First-principles data

Crystal & Space group & Functional & Remark & Calculated direct band gap [eV] & Calculated fundamental gap including spin–orbit effects [eV] \\
\hline
ErGaO3 & P63cm & hybrid DFT (HSE06) & 4f levels left out & 4.80 & 4.72 \\
Br$_6$I$_8$Pt$_7$ & No. 64 & hybrid DFT (HSE06) & - & 0.56 & 0.54 \\